Computed values

Task: estimate the BEEF-vdW result for Sc<sub>2</sub>HfTe<sub>4</sub> (No. 65) (under biaxial strain of +2% in the (001) plane).
Answer: density of states within about 0.2 eV of the Fermi level 0.681 states/eV per atom, energy relative to the unstrained cell 6.492 meV/atom and mean in-plane stress, positive in tension 1.764 GPa